First-principles data

lautite (CuAsS), (100) surface, 11.3 Å film | DFT-PBEsol | electron affinity: 4.24 eV
(010)-oriented orthorhombic InGa2P2As surface (space group Imm2), 18.0 Å film | DFT (LDA) | electron affinity: 4.59 eV
(100)-oriented orthorhombic SnMg2O4 surface (space group Pbam), 10.4 Å film | PBE+D3 | electron affinity: 4.81 eV
(11-20)-oriented rhombohedral Mg2SSe surface (space group R3m), 4.1 Å film | HSE06@PBE | electron affinity: 3.01 eV
(111)-oriented cubic SrF2 surface, 10.0 Å film | PBEsol+D3(BJ) | electron affinity: 0.53 eV
InP, (110) film, about 13 Å thick, with Sb for the outermost P | DFT-PBEsol | electron affinity: 3.99 eV
(11-20)-oriented rhombohedral GaZnPS surface (space group R3m), 5.7 Å film | HSE06@PBE | electron affinity: 4.27 eV
galena (PbS) (space group Fm-3m), (001) surface, 12.1 Å film | r²SCAN+rVV10 | electron affinity: 2.94 eV; vs lab value: PbS (Fm-3m): electron affinity = 4.6 eV (300 K)
(11-20)-oriented rhombohedral InCdScO4 surface (space group R3m), 6.8 Å film | PBE0 | electron affinity: 2.98 eV
(100)-oriented alpha-AlRbF4 surface (space group P4/mbm), 10.4 Å film | DFT (LDA) | electron affinity: 1.90 eV
Hf3SnSe2S6, neutral S vacancy (next to 2 Hf and 1 Sn) in a sheet, 36-atom cell | RPBE (remark: doubtful) | electron affinity: 5.20 eV
rhombohedral Sb2Se2Te (space group R3m), sheet, 1 layer | r²SCAN+D3(BJ) (remark: doubtful) | electron affinity: 4.68 eV
Ge2STe (space group Cm), (010) surface, 8.0 Å film | DFT-PBEsol | electron affinity: 4.11 eV
trigonal Zr3HfSe8 (space group P-3m1), sheet, 1 layer | HSE06@PBE | electron affinity: 4.73 eV
(11-20)-oriented LiNbO3-type TaLiO3 surface, 5.1 Å film | DFT-PBE | electron affinity: 2.36 eV
(100)-oriented perovskite NaSbO3 surface (space group Pnma), 5.5 Å film | DFT-PBEsol | electron affinity: 4.78 eV
(100)-oriented tetragonal TiHfO4 surface (space group P-421m), 9.5 Å film | DFT-PBE | electron affinity: 4.61 eV
tetragonal LaOI (space group P4/nmm), sheet, 1 layer | optB86b-vdW | electron affinity: 3.28 eV
(100)-oriented orthorhombic WTiO5 surface (space group Pmn21), 5.7 Å film | DFT-r2SCAN | electron affinity: 5.27 eV
(100)-oriented tetragonal ZrHfSe4 surface (space group I-4m2), 5.3 Å film | LAK | electron affinity: 4.83 eV
CdPbSSe (space group R3m), (11-20) surface, 6.1 Å film | HSE06@PBE | electron affinity: 2.89 eV
(110)-oriented rutile TiO2 surface (space group P42/mnm), 9.7 Å film | PBEsol+U | electron affinity: 5.46 eV; vs lab value: TiO2 (rutile, P42/mnm): electron affinity = 4 eV (single crystal, vacuum-reduced n-type, derived using Au work function 4.9 eV, Au Schottky barrier height)
(110)-oriented tetragonal Pb2TeS surface (space group P4/mmm), 12.6 Å film | rev-vdW-DF2 | electron affinity: 4.10 eV
PtS2 (space group P-3m1), sheet, 2 layers | PBE+D3(BJ) | electron affinity: 4.78 eV